DFT results

Q: What does PBEsol ΔSCF on r²SCAN+rVV10 geometries give for a surface Co atom (bonded to 9 Co, and to O of the adsorbate; 0.1 Å above the adsorbate-free surface's top heavy atom; one of 2 alike) beside intact adsorbed EtCOOH on bare (0001)-oriented cobalt surface (coverage 1.19 per nm²) (remark: its lab check passed, but had no case like this; about the mean of a spin-split line)?
A: The XPS chemical shift of Co 2p3/2 from the substrate component is -0.25 eV.